Simulation summary

| Compound | Symmetry | System | Functional | Remark | Result |
|---|---|---|---|---|---|
| B diffusion along the Σ = 5 symmetrical [001] tilt boundary on the (210) plane in body-centred cubic Mo | - | - | PBEsol | the same calculation in r2SCAN missed its lab check; may depend on the cell's width | segregation energy from its most stable site in bulk Mo (negative if bound) -3.24 eV |
| O vacancy near the amorphous SiO2/amorphous InGaZnO4 interface | - | a-SiO2 side of interface 2, d = 1.5 Å | HISS | one site in one model; one charge is only metastable; includes a wider rearrangement of the stack; the carrier is trapped on other atoms nearby; the same calculation in HSE06 missed its lab check | transition level above valence band of amorphous InGaZnO4 (+1/0) 3.67 eV |
| step with initial state cyclo[CCCHCHCH]* and final state CCHCHCHC* on Ir (100) | - | - | optB88-vdW//rev-vdW-DF2 | not checked against measurements | reaction energy (each species adsorbed separately) -0.32 eV |
| Ge(100)-(2×1) with coadsorbed SH and H (one pair per dimer, all SH along one edge of the dimer row) | - | band of the Ge-S stretch of S bonded to Ge and Hf (mixed with the Hf-S stretch of S bonded to Ge and Hf; one mode per cell) at the reacting site after the step S-H* + HfCl4 → S-HfCl3* + HCl, cell area 1.3 nm² | r2SCAN+rVV10 | the product may have lower forms | mean length of the stretching bonds 2.241 Å; Cartesian force constant between the bond's two atoms (along the bond) 9.6 eV/Å²; share of the named motion in the band 56 % |
| interstitial H near the interface of SiO2 on the polar faces of Al0.25Ga0.75N | - | in Al0.25Ga0.75N, 2.6 Å from interface 2 on its N face (000-1) facing SiO2, relaxed with 1 N bond(s) at charge +1 and 3 Al bond(s) at charge -1 | HSE06 | one site in one model; one charge is only metastable; the H stays a proton, with its electrons on the stack's own atoms; this method missed its lab check | vertical level above valence band of Al0.25Ga0.75N (charge 0 to +1) 2.66 eV; relaxation energy after the vertical transition (charge 0 to +1) 1.16 eV; mass-weighted displacement ΔQ between the charge states (+1/0) 2.9 amu^½ Å |
| H_O (one H on an O site) in amorphous Al-Sn-Zn oxide with Al:Sn:Zn = 1:2:4 | - | mean value over the sites | HSE06 (relaxed in HSE06) | a learned potential made the glass; not checked against measurements | reaction energy per H of filling the vacancy from H2 gas (negative if favourable) (charge 0 when empty and +1 when filled, Fermi level at the conduction band minimum) -0.20 eV; reaction energy per H of filling the vacancy from H2 gas (negative if favourable) (charge +2 when empty and +1 when filled, Fermi level at the conduction band minimum) -0.66 eV |
| cubic magnesium monoxide (MgO) | Fm-3m, No. 225 | (111) surface plane, step-cut slab, t = 17.0 Å, 2D cell parameters 5.93 Å, 5.93 Å and 60°, on one side, Mg at 1.68 Å inward of the atom nearest the vacuum | r²SCAN | may depend on the slab's thickness | Bader charge 1.68 e; shortest Mg-O distance 1.949 Å |
| a P vacancy near the interface of HfO2 on In-terminated InP(001) | - | 8.0 Å into the InP from interface 1, the upper cation-terminated (001) face of InP against HfO2, at a site bonded to 4 In | r²SCAN | one site in one model; shallow levels aren't counted | stable charge with the Fermi level at the VBM of InP 1 e; stable charge with the Fermi level at the CBM of InP -1 e |
| heavily doped InGaZnO4 (R3m) in which 1.4×10²¹ selenium atoms per cm³ replace 11.1% of the gallium atoms | - | periodically doped crystal, Ga and Zn segregated by layer, neutral dopants in a C_s configuration, cell held at the pristine r2SCAN size and shape, no spin-orbit interaction | TASK on r2SCAN geometries | not checked against measurements; another form is close in energy, and other methods may prefer it | mean energy of the minority-spin Se p level in the conduction band (above the valence band edge) 5.31 eV; bottom of the minority-spin Se p level in the conduction band (above the valence band edge) 5.21 eV; top of the minority-spin Se p level in the conduction band (above the valence band edge) 5.44 eV; filling of the minority-spin Se p level in the conduction band 0.0 %; share on Se of the minority-spin Se p level in the conduction band 38 % |
| reaction of SiF3(N(SiH3)2) with CH3COOH in water to give SiF3(OC(O)(CH3)) and SiH3(NHSiH3) | - | undissociated species, c = 1 mol/L, pure H2O as implicit solvent only | DLPNO-CCSD(T)/CBS//B3LYP-D4 plus ωB97M-V/SMD solvation | checked against only a few measurements | Gibbs energy of reaction at 25 °C -0.8 kJ/mol |
| quartz (silicon(IV) oxide) | P3_221, No. 154 | phosphorus-tin pair (P_Si–Sn_Si), net spin moment: 1 μB for charge 0, 0 μB for charge -1, metastable defect configuration for charge -1 | r²SCAN | - | mass-weighted displacement ΔQ between the charge states (0/-1) 4.72 amu^½ Å; largest displacement of an atom between the charge states (0/-1) 0.55 Å |
| InGaZnO4 in a low-density amorphous state at 5.24 g/cm³ | - | Ga atom (bonded to 4 O; to 5 O without the defect; 2.60 Å from the defect) at an O vacancy with one H 3.1 Å away (charge -1; as H on metal; the missing O was bonded to 1 In, 2 Ga and 1 Zn; the metals nearest to the vacant site are Zn at 1.6 Å, In at 2.0 Å, Ga at 2.3 Å, In at 3.2 Å and Ga at 3.4 Å) | r²SCAN | not checked against measurements; a learned potential made the glass; it may ionize in a larger cell; metals trap two of the electrons, and in HSE06 such forms are almost never as stable as charge +1; without the cell's charged background, about 0.2 eV higher per unit of positive charge; with the core hole its sign may differ | initial-state Ga 1s binding-energy shift (relative to its element's mean in the defect-free film) -0.06 eV; initial-state Ga 1s binding-energy shift (relative to the same atom without the defect) 0.03 eV |